First-principles data

Calculations on WCl5 adsorbed on a full inhibitor layer of acetic acid (bound by AcOH + OH* → C2H3O2* + H2O; 5.4 per nm²) on amorphous Al2O3 surface with an OH density of 7.2 nm⁻² (cell footprint 1.11 nm²) with optB88-vdW//r²SCAN+rVV10 (remark: not checked against measurements; one patch of a glass that a learned potential made; the reference layer relaxed to a lower form; the slab has a lower form) yield an energy of molecular adsorption, with negative values meaning bound of -1.40 eV.